PET-OMat-S (machine-learned potential) gives a neutral Fe-on-Zn antisite defect (FeZn) in Fe4WZn (F-43m) (24-atom supercell, referenced to the pure elements) a defect formation enthalpy ΔHf of 0.1 eV.
SevenNet-0 (machine-learned potential) gives a neutral O vacancy (site 2 of 8) in SiO2 (P1) (24-atom cell, O-rich) a defect formation enthalpy ΔHf of 5.7 eV.
DFT (PBEsol) gives a neutral Pt vacancy (next to 8 Mg and 4 Pt) in Mg2ZrPt3 (P4/mmm) (24-atom cell, from the pure elements) a defect formation enthalpy ΔHf of 1.7 eV.
DFT-LDA gives a neutral C-on-N antisite defect (CN) (site 1 of 5) in CN5NbTi5 (P3m1) (48-atom supercell, referenced to the pure elements) (remark: doubtful: it includes the strain energy of another functional's geometry) a defect formation enthalpy ΔHf of 2.4 eV.
DFT (PBEsol) predicts that a neutral Ni-on-Al antisite defect (NiAl) (12-fold site) in Al2NiTi (P3m1) (36-atom supercell, referenced to the pure elements) has a defect formation enthalpy ΔHf of -0.8 eV.
r2SCAN+SOC predicts that a neutral Se-on-S antisite defect (SeS) (site 2 of 4) in S2SeTeZn4 (P3m1) (48-atom supercell, referenced to the pure elements) (remark: doubtful: it includes the strain energy of another functional's geometry) has a defect formation enthalpy ΔHf of 0.2 eV.
r2SCAN+rVV10 gives a neutral Sc-on-Co antisite in ScCo4Al8 (I4/mmm) (26-atom cell, from the pure elements) a defect formation enthalpy ΔHf of 2.0 eV.
r2SCAN meta-GGA gives a neutral Se monovacancy (VSe) (site 4 of 4) in Cr5CsSe8 (C2/m) (28-atom supercell, referenced to the pure elements) a defect formation enthalpy ΔHf of 2.4 eV.